crystal	space group	case	theory	net spin on the atom (in its Voronoi cell) [electrons]
diamond cubic elemental silicon	Fd-3m	Mg at a substitutional site, charge -1, spin 1/2, about C3v symmetry, nucleus: Si with 3 Si at 2.32 to 2.33 Å and 1 Mg at 2.66 Å, with the most spin	PBEsol on HSE06 geometries	0.273